First-principles data

Formula & Symmetry & Case & Method & Remark & Result \\
\hline
WSSe & - & ultrathin sheet, under an in-plane biaxial strain of -0.8% & PBEsol & without LO-TO splitting & highest Γ-point phonon frequency 422 cm^-1 \\
InGa$_{3}$Se$_{2}$S$_{2}$ & P3m1 & under 2 GPa pressure & optB86b-vdW & - & electron effective mass m* 0.13 m0 \\